Compound & Case & Functional & Lattice constant a [Å] & Lattice constant b [Å] & Mean distance to the nearest neighbour [Å] & Height between the outermost atoms [Å] \\
\hline
BaSr2In3 & (101)-oriented slab, ≈8-Å-thick layer, film plane {310} in the underlying cubic frame & DFT (PBEsol) & 4.052 & 12.88 & 3.348 & 6.056 \\